Formula & System & Functional & Remark & σ_xx of the identically strained bulk (x ∥ 7.18 Å in-plane lattice vector, tensile > 0) [GPa] & yy component of the bulk stress tensor at equal strain (x along the 7.18 Å cell vector, z along the film normal, positive for tension) [GPa] & Unsigned in-plane shear stress of the strain-matched bulk in the direction of the 7.18 Å cell edge [GPa] & Surface stress f_xx (x along the 7.18 Å cell edge, tensile > 0) [N/m] & Transverse surface stress (90° to the 7.18 Å cell axis, tensile > 0) [N/m] & Magnitude of the surface stress f_xy (x along the 7.18 Å cell edge) [N/m] \\
\hline
free-standing (211) slab of antipolar orthorhombic (Pbca) Hf₀.₅Zr₀.₅O₂ with 5 cation layers & (hkl) in the 10.0 × 5.2 × 5.1 Å cell setting, Hf/Zr ordered in alternate planes, in-plane ε_xx = ε_yy = -1.5%, no adsorbates & r2SCAN+rVV10 & not checked against measurements & -6.75 & -6.89 & 0.62 & 4.23 & 4.19 & 0.26 \\